[r2SCAN+rVV10] Zr2Nb2CN [No. 156]: density of states within about 0.2 eV of the Fermi level = 0.633 states/eV per atom
[r2SCAN+SOC] Ag4Sn [C2/m] (remark: doubtful): density of states within about 0.2 eV of the Fermi level = 0.246 states/eV per atom
[MVS] La3NiGa5 [No. 189]: density of states within about 0.2 eV of the Fermi level = 0.434 states/eV per atom
[BEEF-vdW] NiO [No. 87], at the lattice parameters of ZnO: density of states within about 0.2 eV of the Fermi level = 0.795 states/eV per atom, spin polarisation near the Fermi level = -89.54 %, largest spin moment on one atom = 1.530 μB [expt.: unstrained NiO (NaCl type): ordered moment = 1.8 μB (for Ni, low temperature, neutron diffraction)]
[DFT (PBEsol)] Y2Pd2In [No. 127], at the lattice parameters of Np2Pd2In: density of states within about 0.2 eV of the Fermi level = 0.645 states/eV per atom
[DFT (PBEsol)] Ir4AgCu [No. 38], uniaxially strained by -2.4% along [010]: density of states within about 0.2 eV of the Fermi level = 1.166 states/eV per atom, energy relative to the unstrained cell = 8.915 meV/atom, uniaxial stress, positive in tension = -9.498 GPa
[HSE06 hybrid DFT] YNi2Ge2 [No. 129]: density of states within about 0.2 eV of the Fermi level = 0.379 states/eV per atom
[HSE12s+SOC] Pt4AgPdPb2 [No. 139]: density of states within about 0.2 eV of the Fermi level = 0.345 states/eV per atom
[optB86b-vdW] Y3Pd2Mg [No. 123]: density of states within about 0.2 eV of the Fermi level = 0.726 states/eV per atom
[DFT (PBEsol)] Mg3Pd4Ga2 [No. 164], (0001)-plane biaxial strain: +2.4%: density of states within about 0.2 eV of the Fermi level = 0.370 states/eV per atom, mean in-plane stress, positive in tension = 5.120 GPa
[AM05] Sc2Zn [I4/mmm], on the lattice of Sc2Ag: density of states within about 0.2 eV of the Fermi level = 1.423 states/eV per atom, mean Fermi velocity = 1.913 10⁵ m/s
[DFT-LDA] TiPdSi2 [No. 123], (001)-plane biaxial strain: -1%: density of states within about 0.2 eV of the Fermi level = 0.454 states/eV per atom, mean Fermi velocity = 4.407 10⁵ m/s, energy relative to the unstrained cell = 2.010 meV/atom, mean in-plane stress, positive in tension = -2.473 GPa